Simulation summary

When F incorporated on the O sublattice in tetragonal scheelite bismuth vanadate is calculated with r2SCAN with HSE06 band edges, the ZPL position for hole capture by a center of charge 0 is 2.19 eV, the Franck–Condon shift for hole capture at charge 0 is 0.82 eV, the mean energy of the phonons coupled to hole capture by a centre of charge 0 is 72 meV, the crossing-point barrier for nonradiative multiphonon hole capture by the center in charge state 0 is 0.57 eV, the photoluminescence peak energy for radiative recombination of a valence-band hole with the defect in charge state 0 is 1.37 eV and the full width at half maximum of the emission band at 300 K for hole capture at charge 0 is 0.61 eV.